DFT results

Crystal & Space group & Case & Functional & Remark & Surface energy per unit area [J m⁻²] \\
\hline
MoO$_4$Zn(001) surface & P2/c & film 4.9 angstroms in thickness & PBEsol+U & doubtful: it includes the strain energy of another functional's geometry & 0.47 \\
AlBiS2 & P2/c & (110) surface, 9.6 Å film & r²SCAN+SOC & doubtful: it includes the strain energy of another functional's geometry & 0.51 \\
AuSn$_2$(001) surface & C2/c & film 4.3 angstroms in thickness & HSE06 & doubtful: it includes the strain energy of another functional's geometry & 0.54 \\
Co$_4$Ni$_3$Pt(11$\bar{2}$0) surface & R3m & film 6.3 angstroms in thickness & r2SCAN & - & 2.23 \\
AsBa$_2$Pt$_6$Si(11$\bar{2}$0) surface & R$\bar{3}$m & film 13.4 angstroms in thickness & MACE-MPA-0 (machine-learned potential) & - & 0.90 \\
CuGeTi(11$\bar{2}$0) surface & P6$_3$mc & film 8.1 angstroms in thickness & r²SCAN+SOC & doubtful: it includes the strain energy of another functional's geometry & 1.71 \\
CaCoGa$_4$(001) surface & Pmma & film 6.8 angstroms in thickness & HSE06 & doubtful: it includes the strain energy of another functional's geometry & 1.06 \\
AlFeGe(001) surface & P4/nmm & film 10.9 angstroms in thickness & r²SCAN+rVV10 & - & 1.69 \\
Al$_8$Mo$_2$Nb(100) surface & C2/m & film 9.1 angstroms in thickness & HSE12s & doubtful: it includes the strain energy of another functional's geometry & 2.26 \\
Ag$_2$SiTe$_3$(010) surface & Cc & film 6.6 angstroms in thickness & HSE06 & - & 0.27 \\
Ge$_3$Se$_2$Te(010) surface & P2$_1$/m & film 8.1 angstroms in thickness & LDA & doubtful: it includes the strain energy of another functional's geometry & 0.37 \\
Co$_3$Ni$_2$Ru$_2$(11$\bar{2}$0) surface & R3m & film 5.1 angstroms in thickness & r2SCAN & - & 2.46 \\